DFT results

crystal & symmetry & system & functional & 589 nm reflectivity [%] & n at 589 nm & extinction coefficient k at 589 nm & n at 193 nm & extinction coefficient k at 193 nm & observed \\
\hline
RhSeSO8 & Cm & - & r2SCAN+D3(BJ) & 11.91 & 2.040 & 0.144 & 1.449 & 0.794 & - \\
Ta2HfS2Se4 & P3m1 & - & rev-vdW-DF2 & 26.61 & 3.057 & 0.452 & 2.053 & 2.062 & - \\
Pd3Sb4 & C2/m & at 7.5 GPa & r2SCAN & 63.43 & 2.591 & 3.930 & 1.378 & 2.219 & - \\
CrCo₂PdN & P4/mmm & +2.4% uniaxial strain along [001] & r2SCAN & 52.72 & 2.846 & 3.047 & 1.466 & 1.801 & - \\
NiSi & Pmmn & - & optPBE-vdW & 55.91 & 3.290 & 3.383 & 1.517 & 2.731 & NiSi (Pnma): refractive index 1.541 (at 1549.8 nm, polycrystalline film) \\
AuAg₂Te₂ & C2/m & +1.2% biaxial strain in the (010) plane & PBEsol & 52.73 & 2.833 & 3.047 & 1.255 & 1.746 & - \\
Zn₃Ge & Pmmn & on the lattice of Cu3Ge & BEEF-vdW & 86.88 & 2.022 & 7.247 & 0.273 & 2.266 & - \\
Cu₂SiP₂ & I4̄2d & - & PBEsol & 48.41 & 5.285 & 1.217 & 1.657 & 2.615 & - \\